Computed values

According to PBEsol, a neutral S vacancy (5-fold site) in covellite CuS [P63/mmc] (36-atom cell, S-rich) has a defect formation enthalpy ΔH_f of 2.75 eV.

At the PBEsol level, a neutral vacant oxygen site (VO) (4-fold site) in LiAgTa2O6 [R3] (40-atom simulation cell, with respect to the elemental phases) shows a defect formation enthalpy ΔH_f of 4.86 eV.

At the r2SCAN level, a neutral vacant sodium site (VNa) in Na2Cu2TeO6 [C2/m] (33-atom simulation cell, with respect to the elemental phases) shows a defect formation enthalpy ΔH_f of 3.98 eV.

According to PBEsol, a neutral vacant yttrium site (VY) in YB6 (yttrium hexaboride) [Pm-3m] (supercell of 28 atoms, under boron-rich conditions) has a defect formation enthalpy ΔH_f of 0.56 eV.